Simulation summary

Crystal; Space group; Case; Functional; Result
Sc3Co2Zn; P4/mmm; -; PBEsol; "density of states within about 0.4 eV of the Fermi level 0.619 states/eV per atom; spin polarisation near the Fermi level 5.18 %"
monoclinic PdPtAg10; C2/m, monoclinic; -; MS1; "density of states within about 0.4 eV of the Fermi level 0.271 states/eV per atom; energy of mixing from PdAg5 and PtAg5 in the Cmmm structure -2.545 meV/atom"
tetragonal RuNi2Ge3; P4/mmm, tetragonal; -; r2SCAN; "density of states within about 0.4 eV of the Fermi level 0.386 states/eV per atom; highest zone-centre vibration of the computed cell 237.2 cm⁻¹"
TiMo2Al9; Fmmm; -; BLYP; density of states within about 0.4 eV of the Fermi level 0.377 states/eV per atom
tetragonal Fr2RhF5; P4/mmm, tetragonal; -; PBEsol; "density of states within about 0.4 eV of the Fermi level 0.679 states/eV per atom; spin polarisation near the Fermi level -4.92 %; largest spin moment on one atom 0.109 μB"
monoclinic Rh8CoNi; P2/m, monoclinic; -; HSE06; "density of states within about 0.4 eV of the Fermi level 0.751 states/eV per atom; spin polarisation near the Fermi level -2.14 %; largest spin moment on one atom 2.467 μB"
monoclinic Rh2PtCu3; Pm, monoclinic; -; SOGGA; density of states within about 0.4 eV of the Fermi level 1.098 states/eV per atom
Pd2AlIn3; Pn-3m; -; LDA; "density of states within about 0.4 eV of the Fermi level 0.390 states/eV per atom; energy of mixing from PdAl2 and PdIn2 in the Fm-3m structure 44.38 meV/atom"
orthorhombic Hf2ZrPt3Ni3Zn3; Imm2, orthorhombic; -; HSE06; density of states within about 0.4 eV of the Fermi level 0.469 states/eV per atom
super-Cmcm InSb; -; +2.4% axial strain in the [001] direction; r2SCAN-L; "density of states within about 0.4 eV of the Fermi level 0.406 states/eV per atom; uniaxial stress, positive in tension 0.528 GPa"
tetragonal InScTi2Ag2; I4mm, tetragonal; -; HISS; "density of states within about 0.4 eV of the Fermi level 0.448 states/eV per atom; spin polarisation near the Fermi level -0.94 %; largest spin moment on one atom 1.700 μB"
trigonal Hf4VS6Se4; P3m1, trigonal; -; r2SCAN+D3(BJ)-ATM; "density of states within about 0.4 eV of the Fermi level 0.185 states/eV per atom; spin polarisation near the Fermi level 65.89 %; largest spin moment on one atom 1.398 μB"